Crystal & System & Theory & Remark & Result \\
\hline
Cu(001) on LaOBr(001) (matlockite structure) & - & r²SCAN+rVV10 & - & interfacial distance 2.68 Å \\
TiN(001)/InP(001) interface with Ge substituted for In & 1.43×10¹⁴ per cm² & DFT (r2SCAN) & a nearly equal site gives another shift; the Fermi level reaches a band edge; an idealized interface; this method failed its lab check on Si and Ge & n-type Schottky barrier ΦBn 0.02 eV; φB,p 1.01 eV \\
Amm2 BaTiO3(010) on Fm-3m LuN(100) & - & r²SCAN+rVV10 & - & work of interfacial separation 1.03 J m⁻²; shortest nearest-neighbor distance across the interface 2.18 Å; interface dipole barrier -0.18 eV \\
P-6m2 MoP(0001) on R-3c Fe2O3(0001) & - & r²SCAN+rVV10 & this method failed a lab check: work of separation & work of interfacial separation 3.34 J m⁻² \\
HfSiO4 covered by Be3Bi & - & DFT (r2SCAN) & a learned potential made the glass; this method failed a lab check: effective work function on HfO₂ & EWF 4.038 eV \\
crystalline TaYN2 on amorphous Al2O3 with 4.5 O/nm² between them & - & DFT (r2SCAN) & a learned potential made the glass & vacuum WF of the gate electrode with the dielectric removed 4.397 eV \\
1T-PdTe2(0001) with a cubic HoTl(111) overlayer & - & r²SCAN+rVV10 & - & work of interfacial separation 2.30 J m⁻²; shortest nearest-neighbor distance across the interface 2.76 Å; contact potential -1.85 eV \\
β-Ga1.25Al0.75O3/β-Ga1.75Al0.25O3 heterostructure, pseudomorphic on β-Ga2O3(001) & - & a dielectric-dependent hybrid + SOC & - & conduction band step from β-Ga1.25Al0.75O3 to β-Ga1.75Al0.25O3 -0.438 eV; calculated Eg(β-Ga1.25Al0.75O3) 5.714 eV; calculated Eg(β-Ga1.75Al0.25O3) 5.231 eV \\